DFT results

HSE06 run on MgLaCuGa (space group F-43m, no. 216) finished: mean density of states in a window of roughly ±0.4 eV centred on E_F = 0.361 states/eV per atom
LDA run on UNi4Zn (space group F-43m, no. 216), neutral missing Zn atom, 24-atom cell finished: mean density of states in a window of roughly ±0.4 eV centred on E_F = 1.299 states/eV per atom
BLYP run on PdAuO2 (space group P63/mmc, no. 194), substitutional Cu on the Au site, 1 in 8 finished: mean density of states in a window of roughly ±0.4 eV centred on E_F = 0.573 states/eV per atom
HSEsol run on La6CoZn2 (space group P-62m) finished: mean density of states in a window of roughly ±0.4 eV centred on E_F = 0.912 states/eV per atom
r²SCAN+SOC run on Nb13W3 (space group Amm2), neutral Nb vacancy (site 2 of 7), 32-atom cell finished: mean density of states in a window of roughly ±0.4 eV centred on E_F = 1.075 states/eV per atom
rev-vdW-DF2 run on 2H-NbSe2 (space group P63/mmc) finished: mean density of states in a window of roughly ±0.4 eV centred on E_F = 0.738 states/eV per atom
vdW-DF2 run on NiAg2Zn5 (space group I4/mmm, no. 139), neutral missing Zn atom (12-fold site), 32-atom cell finished: mean density of states in a window of roughly ±0.4 eV centred on E_F = 0.272 states/eV per atom
r2SCAN run on SrPt3Si2 (space group P6/mmm, no. 191) finished: mean density of states in a window of roughly ±0.4 eV centred on E_F = 0.473 states/eV per atom
SCAN+rVV10 run on Nb5Cr (space group Cmmm, no. 65), substitutional Zr on the Nb site (site 2 of 3), 10% Zr finished: mean density of states in a window of roughly ±0.4 eV centred on E_F = 1.246 states/eV per atom
WC run on IrO2 (space group P42/mnm) finished: mean density of states in a window of roughly ±0.4 eV centred on E_F = 0.465 states/eV per atom
PBEsol run on Ta3AlC (space group Cmcm, no. 63) finished: mean density of states in a window of roughly ±0.4 eV centred on E_F = 0.386 states/eV per atom, shear modulus (VRH average) = 102.8 GPa, isotropic Young's modulus in the Voigt–Reuss–Hill (VRH) scheme = 266.4 GPa, Poisson's ratio (Voigt–Reuss–Hill average) = 0.296
PBEsol run on Ti3Co2RuSi3 (space group Amm2, no. 38) (remark: doubtful: the average over energy may be far from the value at the Fermi level itself, and can even change the other way) finished: mean density of states in a window of roughly ±0.4 eV centred on E_F = 0.660 states/eV per atom
PBEsol run on Zr4V3N7 (space group R3m, no. 160), substitutional S on the N site (site 7 of 7), 4.76% S (remark: doubtful: a reported test of magnetic order or of stability may not show what is said of it) finished: mean density of states in a window of roughly ±0.4 eV centred on E_F = 0.523 states/eV per atom
HSE06 run on TiAg3Zn12 (space group P4/mmm, no. 123), substitutional Al on the Zn site (site 2 of 5), 4.17% Al finished: mean density of states in a window of roughly ±0.4 eV centred on E_F = 0.256 states/eV per atom
HSE06 run on Ca2Rh (space group Fm-3m, no. 225), substitutional Pt on the Rh site, 1 in 16 finished: mean density of states in a window of roughly ±0.4 eV centred on E_F = 0.505 states/eV per atom
optB88-vdW run on Ti4Rh5Cu (space group P4/mmm, no. 123), neutral missing Rh atom (site 1 of 3), 40-atom cell finished: mean density of states in a window of roughly ±0.4 eV centred on E_F = 0.804 states/eV per atom
PBEsol run on CrB-type ScSi (space group Cmcm), Bi substituting for Sc, 12.5% Bi finished: mean density of states in a window of roughly ±0.4 eV centred on E_F = 0.510 states/eV per atom
HSE06 run on PtAg3 (space group Pm-3m, no. 221) finished: mean density of states in a window of roughly ±0.4 eV centred on E_F = 0.232 states/eV per atom
r2SCAN run on NbTi3O8 (space group Pmm2, no. 25), neutral Nb on the Ti site (site 1 of 3), 24-atom cell finished: mean density of states in a window of roughly ±0.4 eV centred on E_F = 0.528 states/eV per atom
vdW-DF-cx run on Pd3Au4Cu (space group C2/m), neutral Au vacancy (next to 4 Au, 3 Cu and 5 Pd), 32-atom cell (remark: doubtful: the average over energy may be far from the value at the Fermi level itself, and can even change the other way) finished: mean density of states in a window of roughly ±0.4 eV centred on E_F = 0.620 states/eV per atom
HSE06 run on CuAu-type NbIr, substitutional Lu on the Nb site, 1 in 16 finished: mean density of states in a window of roughly ±0.4 eV centred on E_F = 0.656 states/eV per atom
HSE06 run on Sc4IrCu2Zn (space group R-3m, no. 166), neutral missing Sc atom (8-fold site), 32-atom cell finished: mean density of states in a window of roughly ±0.4 eV centred on E_F = 0.527 states/eV per atom
r2SCAN run on V4Ni3 (space group P6/mmm, no. 191) finished: mean density of states in a window of roughly ±0.4 eV centred on E_F = 1.030 states/eV per atom
r2SCAN run on D019 WCo3 (space group P63/mmc, no. 194), substitutional Li on the Co site, 1 in 18 finished: mean density of states in a window of roughly ±0.4 eV centred on E_F = 0.627 states/eV per atom, spin polarization around the Fermi energy = -1.87 %, net spin magnetic moment per cell = 6.945 μ_B, maximum spin magnetic moment on a single atom = 0.811 μ_B
r2SCAN run on LiYbW2O8 (space group P2/c, no. 13) finished: mean density of states in a window of roughly ±0.4 eV centred on E_F = 1.032 states/eV per atom
BEEF-vdW run on Ag5ZnIn (space group P4/mmm, no. 123), substitutional Si on the In site, 1 in 4 finished: mean density of states in a window of roughly ±0.4 eV centred on E_F = 0.334 states/eV per atom
vdW-DF3-opt2 run on Cu9Zn2Ge (space group P4/mmm, no. 123), neutral interstitial B atom, 48-atom cell finished: mean density of states in a window of roughly ±0.4 eV centred on E_F = 0.266 states/eV per atom
r2SCAN run on HfZrBi (space group Pnma, no. 62), substitutional Mg on the Bi site, 1 in 8 finished: mean density of states in a window of roughly ±0.4 eV centred on E_F = 0.829 states/eV per atom
r2SCAN run on LaPdGa (space group P-62m, no. 189) finished: mean density of states in a window of roughly ±0.4 eV centred on E_F = 0.586 states/eV per atom
HSE06 run on Nb14ZnSn (space group P4/mmm), Ta substituting for Nb (site 1 of 5), 1 in 28 finished: mean density of states in a window of roughly ±0.4 eV centred on E_F = 0.855 states/eV per atom
HISS run on Ti2AlN (space group P63/mmc, no. 194), substitutional Si on the Al site, 1 in 8 finished: mean density of states in a window of roughly ±0.4 eV centred on E_F = 0.324 states/eV per atom
WC run on Ta2Ga (space group I4/mmm, no. 139) finished: mean density of states in a window of roughly ±0.4 eV centred on E_F = 0.797 states/eV per atom